Task: estimate the hybrid DFT (HSE06) result for a neutral Ba vacancy in BaPt2As2 [I4/mmm] (30-atom cell).
Answer: average DOS within approximately ±0.4 eV of the Fermi level 0.326 states/eV per atom

Task: estimate the hybrid DFT (HSE06) result for a $\mathrm{Vac_{Co}}^{×}$ center (next to 6 Co) in TiNb$_3$Co$_7$Cu [Cm] (36-atom supercell) (remark: doubtful: the cells may be in different spin or electronic states, so their differences needn't come from the stated change).
Answer: average DOS within approximately ±0.4 eV of the Fermi level 0.557 states/eV per atom, spin polarization P close to the Fermi level 11.28 %, total magnetic moment per cell 36.6 μ_B and maximum site-projected spin moment 2.055 μ_B

Q: What does HSE03 give for Ba$_2$PtPdGa$_6$ [R$\bar{3}$m]?
A: The average DOS within approximately ±0.4 eV of the Fermi level is 0.234 states/eV per atom.

Q: What does DFT (r2SCAN) give for NiGaSn$_2$O$_6$ [R3]?
A: The average DOS within approximately ±0.4 eV of the Fermi level is 0.218 states/eV per atom, the spin polarization P close to the Fermi level is -65.82 % and the maximum site-projected spin moment is 1.512 μ_B.

Q: What does DFT (LDA) give for Ni$_3$Sn$_2$Sb [Cmcm]?
A: The average DOS within approximately ±0.4 eV of the Fermi level is 0.497 states/eV per atom.

Q: What does hybrid DFT (HSE06) give for anti-rutile Ti$_2$N?
A: The average DOS within approximately ±0.4 eV of the Fermi level is 0.350 states/eV per atom.

Q: What does DFT (LDA) give for Ag4GeSb3Te8 [R-3m]?
A: The average DOS within approximately ±0.4 eV of the Fermi level is 0.314 states/eV per atom.

Task: estimate the r2SCAN+D3(BJ) result for Sr2Si2S3O3 [Fmmm].
Answer: average DOS within approximately ±0.4 eV of the Fermi level 0.163 states/eV per atom

Task: estimate the r2SCAN+SOC result for a neutral Ga vacancy in WNi6Ga [P4/mmm] (32-atom cell).
Answer: average DOS within approximately ±0.4 eV of the Fermi level 0.602 states/eV per atom

Q: What does r2SCAN+rVV10 give for Pd$_7$Ni [Fm$\bar{3}$m]?
A: The average DOS within approximately ±0.4 eV of the Fermi level is 1.250 states/eV per atom, the spin polarization P close to the Fermi level is -48.87 % and the maximum site-projected spin moment is 1.128 μ_B.

Task: estimate the TASK result for Sr$_2$AgGe$_2$ [C2/m].
Answer: average DOS within approximately ±0.4 eV of the Fermi level 0.332 states/eV per atom

Task: estimate the optPBE-vdW result for a $\mathrm{Hf_{Nb}}$ center (15-fold site) in Nb$_4$Cu$_3$ [Cmmm] (substituted fraction x = 1/16).
Answer: average DOS within approximately ±0.4 eV of the Fermi level 0.914 states/eV per atom